Computed values

palladium silicide (Pd2Si) (P31m), Sn dopant on a Si site (site 2 of 2), 1-in-9 replacement | MS1 | D(E) averaged from about 0.4 eV below to about 0.4 eV above EF: 0.202 states/eV per atom
In12GaSn3 (P4/mmm), neutral In vacancy (site 3 of 5), periodic cell with 32 atoms | mBEEF | D(E) averaged from about 0.4 eV below to about 0.4 eV above EF: 0.475 states/eV per atom
FeGa4In (I4/mcm) | r²SCAN | D(E) averaged from about 0.4 eV below to about 0.4 eV above EF: 0.411 states/eV per atom | spin polarisation in the vicinity of the Fermi level: -34.24 % | maximum site-projected spin moment: 2.047 μB
MgMnSn (P4/nmm), Cd dopant on a Mg site, 1-in-8 replacement | GGA-PBEsol | D(E) averaged from about 0.4 eV below to about 0.4 eV above EF: 0.649 states/eV per atom | spin polarisation in the vicinity of the Fermi level: -22.49 % | total spin magnetic moment of the cell: 18.59 μB | maximum site-projected spin moment: 2.507 μB
Sc5Pd4Si6 (Immm), Ag dopant on a Pd site, 25% Ag-doped | r²SCAN (remark: doubtful: the average over energy may be far from the value at the Fermi level itself, and can even change the other way) | D(E) averaged from about 0.4 eV below to about 0.4 eV above EF: 0.327 states/eV per atom
Y6In2N (Fm-3m) | GGA-PBEsol (remark: doubtful) | D(E) averaged from about 0.4 eV below to about 0.4 eV above EF: 0.708 states/eV per atom
Ta6VRu (I4/mmm) | rev-vdW-DF2 | D(E) averaged from about 0.4 eV below to about 0.4 eV above EF: 0.983 states/eV per atom
NbRh5Si (P4/mmm), Fe dopant on a Rh site (11-fold site), 1-in-20 replacement | r²SCAN | D(E) averaged from about 0.4 eV below to about 0.4 eV above EF: 0.656 states/eV per atom | spin polarisation in the vicinity of the Fermi level: 0.47 % | total spin magnetic moment of the cell: 3.289 μB | maximum site-projected spin moment: 3.088 μB
HfZr3TiN5 (I4mm), S dopant on a N site (next to 4 Hf and 2 Zr), 1-in-25 replacement | BEEF-vdW | D(E) averaged from about 0.4 eV below to about 0.4 eV above EF: 0.392 states/eV per atom
Zr5AlSb3 (P63/mcm), neutral Al vacancy, periodic cell with 36 atoms | r²SCAN | D(E) averaged from about 0.4 eV below to about 0.4 eV above EF: 0.519 states/eV per atom
VFe8 (I4/mmm) | r2SCAN-L (remark: doubtful) | D(E) averaged from about 0.4 eV below to about 0.4 eV above EF: 0.675 states/eV per atom | spin polarisation in the vicinity of the Fermi level: -7.13 % | maximum site-projected spin moment: 2.402 μB
LuCu2Si2 (I4/mmm) | r2SCAN-L | D(E) averaged from about 0.4 eV below to about 0.4 eV above EF: 0.214 states/eV per atom
In3GaN2As2 (Amm2), neutral In vacancy (site 1 of 2), periodic cell with 32 atoms | HSE | D(E) averaged from about 0.4 eV below to about 0.4 eV above EF: 0.207 states/eV per atom
Ti2PdAl8 (P4/mmm), neutral Al vacancy (site 1 of 3), periodic cell with 44 atoms | r²SCAN | D(E) averaged from about 0.4 eV below to about 0.4 eV above EF: 0.438 states/eV per atom
TaNb3As2P2 (C2), Pb substituting for As (site 2 of 2), 1 in 8 | vdW-DF3-opt2 | D(E) averaged from about 0.4 eV below to about 0.4 eV above EF: 0.389 states/eV per atom
L12 VCo3, Nb dopant on a vanadium site, 1-in-8 replacement | r²SCAN | D(E) averaged from about 0.4 eV below to about 0.4 eV above EF: 0.802 states/eV per atom
MoPt2-type WPt2, Ag dopant on a W site, 1-in-9 replacement | HSE | D(E) averaged from about 0.4 eV below to about 0.4 eV above EF: 0.427 states/eV per atom
FeCoNi3 (Cm) | GGA-PBEsol | D(E) averaged from about 0.4 eV below to about 0.4 eV above EF: 1.065 states/eV per atom | spin polarisation in the vicinity of the Fermi level: -58.47 % | modulus of rigidity (Hill average): 108.8 GPa | Hill-averaged Young's modulus: 281.2 GPa | frequency of the highest optical mode at Γ in the computed cell: 275.9 cm-1 | maximum site-projected spin moment: 2.658 μB
SrLa2AlO (P4/mmm), neutral antisite Sr on the Al sublattice, periodic cell with 30 atoms | MVS | D(E) averaged from about 0.4 eV below to about 0.4 eV above EF: 0.648 states/eV per atom
TiTa4Mo (P-1) | OFR2 | D(E) averaged from about 0.4 eV below to about 0.4 eV above EF: 1.154 states/eV per atom
Hf2Co3Ge (P63/mmc) | GGA-PBEsol | D(E) averaged from about 0.4 eV below to about 0.4 eV above EF: 0.896 states/eV per atom | modulus of rigidity (Hill average): 88.76 GPa | Hill-averaged Young's modulus: 232.4 GPa | elastic tensor component C11: 367.7 GPa | elastic tensor component C12: 100.2 GPa | elastic tensor component C13: 133.4 GPa
L12 Ag3In, Al dopant on an In site, 1-in-8 replacement | BEEF-vdW (remark: doubtful) | D(E) averaged from about 0.4 eV below to about 0.4 eV above EF: 0.354 states/eV per atom
Fe4Co5 (I4/mmm) | r2SCAN+rVV10 | D(E) averaged from about 0.4 eV below to about 0.4 eV above EF: 0.563 states/eV per atom | spin polarisation in the vicinity of the Fermi level: -53.34 % | maximum site-projected spin moment: 2.986 μB
Ni6AuAg3In2 (P3m1), neutral Au interstitial, 36-atom cell | GGA-PBEsol | D(E) averaged from about 0.4 eV below to about 0.4 eV above EF: 0.981 states/eV per atom